Compound, Symmetry, System, Functional, Work function [eV]
Pt3Cu2, No. 166, "(10-11)-oriented surface, 9.4 Å film", r²SCAN+SOC, 5.21
TaVN, No. 156, "(11-20)-oriented surface, 4.5 Å film", r²SCAN+SOC, 3.65
Ti4Pd4Zn, No. 139, "(001)-oriented surface, 5.7 Å film", vdW-DF-cx, 3.74
BaRhPt2Ga4, No. 166, "(10-10)-oriented surface, 4.9 Å film", DFT-PBEsol, 4.04